First-principles data

Within HSE12s, the (010) surface of Sr2CaAu (Pnma) (15.5 Å film) is found to have a D(E) averaged from about 0.2 eV below to about 0.2 eV above EF of 0.818 states/eV per atom.

trigonal Bi3In4Au3 (P3m1) was studied in DFT-HSE06 (remark: doubtful), where its D(E) averaged from about 0.2 eV below to about 0.2 eV above EF equals 0.336 states/eV per atom.

Within r2SCAN+rVV10, tetragonal In2Ti4C(001) surface (I41/amd) (6.4 Å slab) is found to have a D(E) averaged from about 0.2 eV below to about 0.2 eV above EF of 0.889 states/eV per atom.

Within AM05, rhombohedral NbHf2TiC4 (R3m) is found to have a D(E) averaged from about 0.2 eV below to about 0.2 eV above EF of 0.241 states/eV per atom.

Within vdW-DF, cubic GaCo2Ir(110) surface (F-43m) (6.2 Å slab) is found to have a D(E) averaged from about 0.2 eV below to about 0.2 eV above EF of 1.386 states/eV per atom, a near-EF spin polarization of -69.63 % and a largest single-site spin moment (m_max) of 1.860 Bohr magnetons.

Within WC, orthorhombic Au3LaSr(001) surface (Cmcm) (4.6 Å slab) is found to have a D(E) averaged from about 0.2 eV below to about 0.2 eV above EF of 0.709 states/eV per atom.

tetragonal AuZr (P4/mmm) was studied in LDA+SOC, where its D(E) averaged from about 0.2 eV below to about 0.2 eV above EF equals 1.113 states/eV per atom and its average band velocity magnitude at EF equals 4.971 10⁵ m/s.

Within DFT-HSE06, orthorhombic AlLa2Si(010) surface (Amm2) (9.0 Å slab) is found to have a D(E) averaged from about 0.2 eV below to about 0.2 eV above EF of 0.743 states/eV per atom.

Within EV93, orthorhombic NiIr2(001) surface (Immm) (11.7 Å slab) is found to have a D(E) averaged from about 0.2 eV below to about 0.2 eV above EF of 1.518 states/eV per atom.

Within DFT-PBEsol, rhombohedral Co2Ru5(11-20) surface (R-3m) (5.3 Å slab) is found to have a D(E) averaged from about 0.2 eV below to about 0.2 eV above EF of 1.272 states/eV per atom, a near-EF spin polarization of -12.21 % and a largest single-site spin moment (m_max) of 1.788 Bohr magnetons.

tetragonal Sn2Nb(100) surface (I4/mcm) (10.3 Å slab) was studied in DFT-PBEsol, where its D(E) averaged from about 0.2 eV below to about 0.2 eV above EF equals 0.908 states/eV per atom.

Within DFT-r2SCAN, PtAgCu2 (R-3m) is found to have a D(E) averaged from about 0.2 eV below to about 0.2 eV above EF of 0.329 states/eV per atom.

Within DFT (LDA), orthorhombic NiS2(100) surface (Pnnm) (18.1 Å slab) is found to have a D(E) averaged from about 0.2 eV below to about 0.2 eV above EF of 0.707 states/eV per atom.

The (100) surface of Hf2TiN3 (P21/m) (16.2 Å film) was studied in DFT-HSE06, where its D(E) averaged from about 0.2 eV below to about 0.2 eV above EF equals 0.289 states/eV per atom.

A (100)-oriented film of Pd2ThGe2 (with a thickness of about 8 Å) was studied in SG4, where its D(E) averaged from about 0.2 eV below to about 0.2 eV above EF equals 0.751 states/eV per atom.

orthorhombic AlW5Ta6(001) surface (Immm) (20.5 Å slab) was studied in DFT-HSE06, where its D(E) averaged from about 0.2 eV below to about 0.2 eV above EF equals 0.562 states/eV per atom.

A (100)-oriented film of ZnRhSr (approximately 9 Å thick, indexed in the ordered unit cell, with Co on the outermost Rh sites) was studied in rMS-RPBEl (remark: doubtful), where its D(E) averaged from about 0.2 eV below to about 0.2 eV above EF equals 0.495 states/eV per atom.

rhombohedral AuBaO2 (R-3m) was studied in WC, where its D(E) averaged from about 0.2 eV below to about 0.2 eV above EF equals 1.445 states/eV per atom and its average band velocity magnitude at EF equals 1.624 10⁵ m/s.

Within DFT (LDA), orthorhombic TiSiGe (Fdd2) is found to have a D(E) averaged from about 0.2 eV below to about 0.2 eV above EF of 0.378 states/eV per atom.

trigonal BiCuAuIn(11-20) surface (P3m1) (6.5 Å slab) was studied in r2SCAN+SOC, where its D(E) averaged from about 0.2 eV below to about 0.2 eV above EF equals 0.473 states/eV per atom.

tetragonal Zn8Ir(100) surface (I4/mmm) (12.2 Å slab) was studied in DFT-HSE06 (remark: doubtful), where its D(E) averaged from about 0.2 eV below to about 0.2 eV above EF equals 0.272 states/eV per atom.

hexagonal SnCdYb(10-10) surface (P-62m) (19.4 Å slab) was studied in DFT-HSE06 (remark: doubtful), where its D(E) averaged from about 0.2 eV below to about 0.2 eV above EF equals 0.239 states/eV per atom.

rhombohedral InZr6C(11-20) surface (R-3) (12.8 Å slab) was studied in DFT-HSE06, where its D(E) averaged from about 0.2 eV below to about 0.2 eV above EF equals 0.732 states/eV per atom.

The (001) surface of Mg2YNi (Cmcm) (12.3 Å film) was studied in DFT-HSE06, where its D(E) averaged from about 0.2 eV below to about 0.2 eV above EF equals 0.404 states/eV per atom.

A two-dimensional (2D) nanosheet of monoclinic Hf3S4Te2 (C2/m) (thickness 1 layer) was studied in r2SCAN+D3(BJ), where its D(E) averaged from about 0.2 eV below to about 0.2 eV above EF equals 0.135 states/eV per atom.

tetragonal MoW4Nb3(110) surface (P4mm) (9.0 Å slab) was studied in r2SCAN+D3(BJ)-ATM+SOC, where its D(E) averaged from about 0.2 eV below to about 0.2 eV above EF equals 0.743 states/eV per atom.

A (11-20) film of Hf2ZnN (about 10 Å thick (on the ordered crystal's own axes), with Mn for the outermost Zn) was studied in DFT-HSE06, where its D(E) averaged from about 0.2 eV below to about 0.2 eV above EF equals 0.372 states/eV per atom, its near-EF spin polarization equals -3.30 % and its largest single-site spin moment (m_max) equals 4.221 Bohr magnetons.

Within DFT-HSE06, tetragonal Al3Rh2Mn(110) surface (P4/mmm) (8.3 Å slab) is found to have a D(E) averaged from about 0.2 eV below to about 0.2 eV above EF of 0.312 states/eV per atom, a near-EF spin polarization of -12.03 % and a largest single-site spin moment (m_max) of 3.861 Bohr magnetons.

trigonal In2AgNi2(10-10) surface (P-3m1) (11.2 Å slab) was studied in r2SCAN+rVV10, where its D(E) averaged from about 0.2 eV below to about 0.2 eV above EF equals 0.562 states/eV per atom.

tetragonal AuNbZr2(110) surface (P4/mmm) (4.8 Å slab) was studied in DFT-PBEsol (remark: doubtful), where its D(E) averaged from about 0.2 eV below to about 0.2 eV above EF equals 1.111 states/eV per atom.

A (010)-oriented film of Zn6HfSc5 (around 14 Å thick, {110} surface in the parent cubic setting, substitutional Y on the outermost Sc sites) was studied in DFT-r2SCAN, where its D(E) averaged from about 0.2 eV below to about 0.2 eV above EF equals 0.909 states/eV per atom.

Within BEEF-vdW, orthorhombic NiZrSi2(001) surface (Cmcm) (9.6 Å slab) is found to have a D(E) averaged from about 0.2 eV below to about 0.2 eV above EF of 0.441 states/eV per atom.